Simulation summary

We ran r²SCAN+rVV10//rev-vdW-DF2 on NH3 adsorbed on Ir(111) precovered with 2.9 PF3 per nm² (1.03 nm² cell) (remark: the same calculation in rev-vdW-DF2 missed its lab check on clean surfaces) and found that its E_ads (negative if bound) is -1.46 eV and its adsorption energy penalty vs. the clean surface (positive = weaker binding) is 0.01 eV.
We ran rev-vdW-DF2//r²SCAN+rVV10 on H2O2 adsorbate on bixbyite Y2O3(111) bearing 3.1 bridging F per nm² from fluorination (adsorbed as the whole molecule, 0.52 per square nanometre) (remark: not checked against measurements; at best metastable, as a reacted form is lower in r2SCAN+rVV10) and found that its adsorption energy E_ads (negative = exothermic) is -1.24 eV.
When SiH3Cl(ads) on TaSi2(10-12) (Si-term., 7.9 CH3O/nm² preadsorbed) (1.53 nm² of surface per periodic cell) is calculated with rev-vdW-DF2 (remark: this method missed its lab check on clean surfaces; the surface itself rearranges; an adsorbed state may be short-lived; it may split as it lands; the layer has a lower arrangement that the search missed; the search may have missed a lower arrangement of the layer; may include a further rebuilding of the surface), the E_ads (negative if bound) is -0.38 eV and the adsorption energy penalty vs. the clean surface (positive = weaker binding) is 0.58 eV.
We ran rev-vdW-DF2 on SiH4 on Co/Si-terminated CoSi(100) in the presence of preadsorbed CO (3.4 × 10¹⁴ cm⁻²) (1.17 nm² of surface per periodic cell) (remark: this method missed its lab check on clean surfaces; it may split as it lands) and found that its E_ads (negative if bound) is -1.23 eV.
When HBr on (2×2)-reconstructed GaAs(100) with one H per surface As dimer (adsorbed as the whole molecule, 0.78 per square nanometre) is calculated with RPBE-D3//r²SCAN+rVV10 (remark: not checked against measurements), the adsorption energy E_ads (negative = exothermic) is -0.36 eV.
When HI(ads) on PhEt/Mo(110) (PhEt coverage 1.7 nm⁻²) (1.75 nm² cell, PhEt: ethylbenzene) is calculated with optB88-vdW//rev-vdW-DF2 (remark: the same calculation in rev-vdW-DF2 missed its lab check on clean surfaces; the search may have missed a lower arrangement of the layer), the E_ads (negative if bound) is -0.86 eV.
We ran rev-vdW-DF2 on CH3CH(CH3)OH* on CH2CHCH2-precovered Ru(0001), 2.9 CH2CHCH2 nm⁻² (1.02 nm² of surface per periodic cell) (remark: this method missed its lab check on clean surfaces) and found that its E_ads (negative if bound) is -0.68 eV.
We ran rev-vdW-DF2 on RhCl3 adsorbed on Si-terminated MnP-type RhSi(011) (axes b < a < c) precovered with 15.2 H per nm² (1.58 nm² cell) (remark: this method missed its lab check on clean surfaces; an adsorbed state may be short-lived) and found that its E_ads (negative if bound) is -3.62 eV.
When MgCp2 adsorbed on bare W(110) (coverage 0.88 per nm², intact) is calculated with vdW-DF2 (remark: the same calculation in r2SCAN+rVV10 missed its lab check; partly dissociated, with a bond stretched by over 18%), the adsorption energy E_ads (negative = exothermic) is -0.65 eV.
We ran rev-vdW-DF2 on SiCl4 adsorbed on Si-terminated NbSi2(10-12) precovered with 5.2 I per nm² (1.53 nm² cell) (remark: this method missed its lab check on clean surfaces) and found that its E_ads (negative if bound) is -0.46 eV and its adsorption energy penalty vs. the clean surface (positive = weaker binding) is -0.05 eV.
When H2O coadsorbed with EtCp on Rh(211) (EtCp preadsorbed at 1.7 nm⁻²) (1.78 nm² of surface per periodic cell) is calculated with rev-vdW-DF2 (remark: this method missed its lab check on clean surfaces), the E_ads (negative if bound) is -0.60 eV.
When Al(CH3CH(CH2)CH3)3 adsorbed on Al/Ni-terminated NiAl(110) precovered with 6.1 Cl per nm² (1.64 nm² cell) is calculated with rev-vdW-DF2 (remark: this method missed its lab check on clean surfaces; the layer rearranges into a higher form than its reference, and a lower one may exist; an adsorbed state may be short-lived; it may split as it lands; the search may have missed a lower arrangement of the layer), the E_ads (negative if bound) is -1.00 eV.
When HfCp(NMe2)3 adsorbed on hydroxylated bixbyite In2O3(111), with 3.4 bridging OH per nm² (adsorbed as the whole molecule, 0.56 per square nanometre) is calculated with r²SCAN+rVV10 (remark: not checked against measurements; a bond of the surface opens), the adsorption energy E_ads (negative = exothermic) is -1.58 eV.
When TiBr4 adsorbed on Al-terminated γ-TiAl(110) precovered with 3.7 CH3CH(CH2)CH3 per nm² (1.37 nm² cell) is calculated with r²SCAN+rVV10//rev-vdW-DF2 (remark: the same calculation in rev-vdW-DF2 missed its lab check on clean surfaces; the surface itself rearranges; the energy of spin polarization is rev-vdW-DF2's; the program warned about an electronic state; an adsorbed state may be short-lived; may include a further rebuilding of the surface; the slab's lower magnetic state isn't used), the E_ads (negative if bound) is -0.43 eV.
When adsorbed HF on Si-terminated Mo3Si(110) carrying 17.7 pre-adsorbed F per nm² (1.35 nm² of surface per periodic cell) is calculated with rev-vdW-DF2 (remark: this method missed its lab check on clean surfaces; the surface itself rearranges), the E_ads (negative if bound) is -0.17 eV and the adsorption energy penalty vs. the clean surface (positive = weaker binding) is 0.07 eV.
We ran r²SCAN+rVV10//rev-vdW-DF2 on WOCl4(ads) on Si-terminated t-WSi2(112) (O precoverage = 12.1 nm⁻²) (1.24 nm² of surface per periodic cell) (remark: the same calculation in rev-vdW-DF2 missed its lab check on clean surfaces; the surface itself rearranges; it may split as it lands; may include a further rebuilding of the surface) and found that its E_ads (negative if bound) is -1.70 eV.
When AlH(CH3)2(ads) on RuAl(100) (Al-term., 6.5 CH3/nm² preadsorbed) (1.07 nm² of surface per periodic cell) is calculated with rev-vdW-DF2 (remark: this method missed its lab check on clean surfaces), the E_ads (negative if bound) is -1.22 eV and the adsorption energy penalty vs. the clean surface (positive = weaker binding) is 0.77 eV.
We ran RPBE-D3//r²SCAN+rVV10 on Ta(NtBu)(NEt2)3 adsorbed on Ge(100)-(2×1), with one OH and one H on each dimer, and every OH on the same side of the row (coverage 0.39 per nm², intact) (remark: not checked against measurements; at best metastable, as a reacted form is lower in r2SCAN+rVV10) and found that its adsorption energy E_ads (negative = exothermic) is -0.98 eV.
We ran rev-vdW-DF2 on Al(C2H5)3(ads) on Al3Ta(110) (Al-term., 8.6 CH3O/nm² preadsorbed) (1.4 nm² of surface per periodic cell) (remark: this method missed its lab check on clean surfaces; the layer has a lower arrangement that the search missed) and found that its E_ads (negative if bound) is -0.62 eV.
We ran HSE06-D3//r²SCAN+rVV10 on InMe3 adsorbed on fluorinated α-Al2O3(0001), with 5.1 terminal F and 5.1 bridging F per nm² (adsorbed as the whole molecule, 0.73 per square nanometre) (remark: not checked against measurements; partly dissociated, with a bond stretched by over 18%; at best metastable, as a reacted form is lower in r2SCAN+rVV10; a bond of the surface opens) and found that its adsorption energy E_ads (negative = exothermic) is -1.42 eV.
When AlH2(dmap) adsorbed on Al/Cu-terminated θ-CuAl2(101) (dmap: 1-dimethylamino-2-propoxide) is calculated with r²SCAN+rVV10//rev-vdW-DF2 (remark: the same calculation in rev-vdW-DF2 missed its lab check; a bond is so stretched that an adsorbate may be little more than its pieces), the E_ads (negative if bound) is -2.23 eV and the formation energy relative to Al(s), CH4(g), H2O(g), NH3(g) and H2(g) is 2.06 eV.
When Si0.5Ge0.5(100)-(2×1) with Cl-capped dimers (one Cl per dimer atom) and adsorbed NO (adsorbed as the whole molecule, 0.82 per square nanometre) is calculated with rev-vdW-DF2//r²SCAN+rVV10 (remark: not checked against measurements; the gap nearly closes, so it's sensitive to the cell and method; one random arrangement of the alloy; at best metastable, as a reacted form is lower in r2SCAN+rVV10), the adsorption energy E_ads (negative = exothermic) is -0.13 eV.
When NF3/hydroxylated wz-ZnO(0001) with a bridging OH coverage of 5.6 nm⁻² (adsorbed as the whole molecule, 0.92 per square nanometre) is calculated with rev-vdW-DF2//r²SCAN+rVV10 (remark: not checked against measurements; the slab has an unscreened polarization field; at best metastable, as a reacted form is lower in r2SCAN+rVV10), the adsorption energy E_ads (negative = exothermic) is -0.18 eV.
We ran optB88-vdW//rev-vdW-DF2 on H2 adsorbate on Ni2Al3(10-11), Al-terminated (remark: the same calculation in rev-vdW-DF2 missed its lab check) and found that its E_ads (negative if bound) is -0.06 eV.